First-principles data

HSE06 hybrid DFT predicts that SrAs2S4 (space group P1, #1) has a computed smallest valence-to-conduction band separation at the same k-point of 2.25 eV and a bandgap calculated with spin–orbit coupling (SOC) of 2.15 eV. HSE06 hybrid DFT gives ScAsTe (space group Pnma, #62) a computed smallest valence-to-conduction band separation at the same k-point of 0.60 eV.